First-principles data

Task: estimate the r²SCAN result for La8IrRuZn6 (Cmmm) (at 3 GPa).
Answer: average DOS within approximately ±0.4 eV of the Fermi level 0.693 states/eV per atom

Q: What does MACE-MPA-0 (machine-learned potential) give for Ca2Y3TiO8 (Cm)?
A: The formation energy from the elements is -3.34 eV per atom.

Task: estimate the LDA result for CaV$_2$In$_4$ (I4/mmm) (remark: not the ground state).
Answer: magnetization M 0.04 μ_B/atom

Q: What does HSE06 give for ordered Cs$_{0.5}$K$_{0.5}$AuCl$_4$ (C2) (shear strain of +1.5% between the [010] and [001] directions)?
A: The ⟨d$_{NN}$⟩ is 2.491 Å, the smallest first-neighbour distance of cesium is 3.617 Å and the longest Cs bond length in the first coordination shell is 3.753 Å.

Q: What does PBEsol give for CuBiS (P1)?
A: The average DOS within approximately ±0.2 eV of the Fermi level is 0.157 states/eV per atom.

Q: What does r²SCAN give for YWF$_6$ (Fm$\bar{3}$m) (under biaxial strain of -0.5% in the (001) plane)?
A: The V/N is 18.6 Å³ per atom.

Task: estimate the PBEsol result for BaAuGa$_2$ (Cmcm) (remark: without LO-TO splitting).
Answer: maximum zone-center phonon frequency (no LO-TO splitting) 181 1/cm

Q: What does PBEsol give for Sr$_2$YBiO$_2$Te$_3$ (Cm) (under biaxial strain of -2.4% in the (001) plane)?
A: The calculated minimum direct band gap is 1.528 eV.

Task: estimate the vdW-DF3-opt1 result for C$_{11}$H$_{12}$FIN$_4$O$_3$ (P1).
Answer: directional harmonic mean hole mass ⟨1/m$_h$*⟩⁻¹ 2.414 m_e

Task: estimate the LDA result for Mg$_2$TiSiN$_4$ (Pmc2$_1$) (remark: doubtful: it includes the strain energy of another functional's geometry).
Answer: energy difference ΔE with respect to the Pmn21 ordered configuration -14.86 meV/atom

Task: estimate the HSE06 result for ordered In$_{0.25}$Al$_{0.75}$As$_{0.75}$P$_{0.25}$ (Amm2).
Answer: theoretical density 3.990 g/cm3, ⟨d$_{NN}$⟩ 2.458 Å, lattice constant a 4.048 Å, length of lattice vector b 8.102 Å, lattice constant c 11.46 Å and average of the 4 shortest interatomic distances from the P site 2.441 Å

Q: What does LMBJ give for C$_2$H$_3$AuClN (P2$_1$/m) (pressurized to 0.5 GPa)?
A: The directional harmonic mean hole mass ⟨1/m$_h$*⟩⁻¹ is 2.586 m_e.

Q: What does PBEsol give for U$_2$Zr (P6/mmm)?
A: The θ$_D$ from the mean sound velocity is 278.9 K.

Q: What does SevenNet-0+D3(BJ) (machine-learned potential) give for ordered WS$_{1.5}$Se$_{0.5}$ (Cm)?
A: The V/N is 17.9 Å³ per atom.

Task: estimate the DSH result for C$_6$H$_4$Br$_2$O$_2$Te (Pc).
Answer: calculated E$_g$ 4.53 eV

Task: estimate the r²SCAN result for CuAu-ordered CuInS$_2$ (uniaxially strained by +0.5% along [110]).
Answer: median optical transition energy 4.531 eV, total energy per atom referenced to zero strain 0.062 meV/atom and applied uniaxial stress (σ > 0 for tension) 0.219 GPa

Task: estimate the HISS result for ordered TiP$_{0.25}$Sb$_{0.625}$As$_{0.125}$ (Fmm2).
Answer: calculated E$_g$ 0.00 eV

Q: What does PBEsol give for Y$_3$Co$_3$In (Cmcm)?
A: The transverse wave speed c$_T$ in a polycrystalline solid is 2.208 km s⁻¹ and the θ$_D$ from the mean sound velocity is 275.8 K.

Task: estimate the PBEsol result for TlLi$_2$BiCl$_6$ (R$\bar{3}$).
Answer: V/N 28.1 Å³ per atom

Task: estimate the SevenNet-0 (machine-learned potential) result for Ga$_7$P$_5$Sb$_2$ (R3m).
Answer: C44 19.54 GPa, Poisson's ratio (Voigt–Reuss–Hill average) 0.330, hardness (Vickers, empirical estimate) 3.507 GPa, longitudinal wave velocity of the polycrystalline aggregate 4.469 km s⁻¹, transverse wave speed c$_T$ in a polycrystalline solid 2.250 km s⁻¹ and θ$_D$ from the mean sound velocity 264.4 K

Task: estimate the HSE06 result for ZrTiSe2Te2 (P-3m1) (remark: doubtful: it includes the strain energy of another functional's geometry).
Answer: formation energy from the elements -1.11 eV per atom

Q: What does DD-RSH-CAM give for C$_{16}$H$_{15}$ (P$\bar{1}$)?
A: The calculated E$_g$ is 2.26 eV.

Q: What does GFN1-xTB (tight binding) give for MgCuAgI$_4$ (Ama2)?
A: The V/N is 34.8 Å³ per atom.

Task: estimate the HSE06 result for FrKMnF$_5$ (Pmmm) (shear strain of +1.8% between the [001] and [100] directions).
Answer: magnetization M 0.00 μ_B/atom